DFT results

InBAsSb (R3m) by DFT-LDA => DOS within ~0.2 eV of E$_F$ 0.366 states/eV per atom, average v$_F$ 8.927 10⁵ m/s
ordered Ta$_{0.5}$Nb$_{0.5}$Fe$_2$In (R$\bar{3}$m), -1.2% equibiaxial strain in (0001) by PBE+SOC (remark: doubtful) => DOS within ~0.2 eV of E$_F$ 0.193 states/eV per atom
Ba$_2$H$_3$NO$_6$ (P$\bar{6}$2m) by DFT (r2SCAN) => direction-averaged hole mass m$_h$ (harmonic mean) 1.405 mₑ
Pb$_3$S$_2$Se (I4/mmm), +2.4% equibiaxial strain in (001) by SevenNet-l3i5 (machine-learned potential) => strain energy E$_s$ 11.21 meV atom⁻¹, average in-plane stress (tensile positive) 2.518 GPa
ordered Sn$_{0.375}$Ge$_{0.0625}$Si$_{0.5625}$ (R3m), -1.5% [11$\bar{2}$0] uniaxial strain by DFT (PBEsol) => strain energy E$_s$ 0.955 meV atom⁻¹, σ (uniaxial, tension positive) -0.998 GPa
Hg4Te3S (Cmmm) by WC (remark: doubtful: it includes the strain energy of another functional's geometry) => enthalpy of formation 0.14 eV per atom
ZrSi2O6 (C222), at 1.5 GPa by DFT (r2SCAN) (remark: doubtful) => direction-averaged hole mass m$_h$ (harmonic mean) 1.884 mₑ
ordered Ga$_{0.5}$Al$_{0.5}$Sb (Pmc2$_1$) by PET-OMAD-S (machine-learned potential) => elastic-constant Debye temperature T$_D$ 251.4 K
HfW3Mo2N6 (P-3m1) by DFT (PBEsol) => enthalpy of formation -0.67 eV per atom
TiNi$_{15}$Al$_4$ (P4/mmm) by LAK (remark: doubtful) => DOS within ~0.4 eV of E$_F$ 0.782 states/eV per atom
MoGeSi (I4mm) by DFT-LDA => DOS within ~0.2 eV of E$_F$ 0.136 states/eV per atom
FeCoGeO$_4$ (Pnma) by PBE+U => mean atomic volume 11.7 A^3/atom
ordered In$_{0.5}$Ga$_{0.5}$AsN$_2$ (P3m1) by PET-OMAD-S (machine-learned potential) (remark: without LO-TO splitting) => highest optical phonon frequency at Γ 578 cm-1
LiZrNbCu (Pmm2) by DFT-LDA => DOS within ~0.2 eV of E$_F$ 0.776 states/eV per atom
BiAs$_3$SeTe$_5$ (Cm) by PBE+D3(BJ) => mean radius of the first coordination shell around the arsenic site 2.834 angstrom
O1-LiTiS$_2$ by DFT (PBEsol) => DOS within ~0.2 eV of E$_F$ 0.487 states/eV per atom, average v$_F$ 3.899 10⁵ m/s, orientationally averaged unscreened plasma frequency 3.878 eV, intraband plasma energy for polarisation parallel to the basal plane 4.547 eV, ħω_p,c 1.941 eV, directionally averaged resistivity–mean free path product 14.26 10⁻¹⁶ Ω m²
ordered NaTa$_{0.5}$Nb$_{0.5}$O$_3$ (Fm$\bar{3}$m), +1% [110] uniaxial strain by DFT (PBEsol) => strain energy E$_s$ 0.826 meV atom⁻¹, σ (uniaxial, tension positive) 2.368 GPa
ordered Ge$_{0.875}$Si$_{0.125}$ (Amm2) by GFN1-xTB (tight binding) => mean atomic volume 24.0 A^3/atom
ordered W$_{0.5}$Mo$_{0.5}$SSe (P3m1) by r2SCAN+rVV10 => lowest zone-center optical phonon frequency (negative if imaginary) 16.11 cm-1
ordered WS$_{1.5}$Se$_{0.5}$ (P2/m) by HSE06@PBE => calculated E$_g$ (direct) 1.946 eV
ordered CdSe$_{0.75}$Te$_{0.25}$ (P3m1) by SevenNet-0+D3(BJ) (machine-learned potential) => enthalpy of formation -0.51 eV per atom
Li$_2$PtMnF$_7$ (Imma) by DFT (r2SCAN) => maximum site-projected spin moment 4.590 Bohr magnetons
WAsBr (P3m1) by optB86b-vdW => enthalpy of formation 0.01 eV per atom
CdHfNSb (P3m1) by PET-OMat-S (machine-learned potential) (remark: without LO-TO splitting) => highest optical phonon frequency at Γ 700 cm-1
GaAl2B3N6 (Amm2), at 3 GPa by PBE+D3(BJ) => unit-cell parameter a 5.851 angstrom, unit-cell parameter b 2.888 angstrom, lattice constant c 14.99 angstrom, theoretical density 3.150 g cm⁻³, mean nearest-neighbour distance 1.661 angstrom, shortest B nearest-neighbour distance 1.663 angstrom
ordered Sn$_{0.25}$Si$_{0.25}$Ge$_{0.5}$ (R3m), +1% equibiaxial strain in (10$\bar{1}$0) by DFT (PBEsol) => mean atomic volume 25.2 A^3/atom
ordered PbS$_{0.75}$Te$_{0.25}$ (R$\bar{3}$m) by PET-OMAD-S (machine-learned potential) => enthalpy of formation -0.49 eV per atom
AuSiAs (F$\bar{4}$3m) by DFT (r2SCAN) (remark: doubtful) => average v$_F$ 5.567 10⁵ m/s
ordered Mg$_{0.5}$Zn$_{0.5}$O (Pmc2$_1$) by DFT (PBEsol) => enthalpy of formation -2.11 eV per atom
KLaZr2O6 (Pmm2) by MACE-MPA-0+D3(BJ) (machine-learned potential) => mean atomic volume 14.5 A^3/atom
ordered Hf$_{0.25}$Zr$_{0.25}$Ti$_{0.5}$O$_2$ (Pm) by DFT (PBEsol) => mean atomic volume 10.6 A^3/atom
LuAlO$_3$ (R$\bar{3}$c) by DFT (PBE) (remark: without LO-TO splitting) => highest optical phonon frequency at Γ 736 cm-1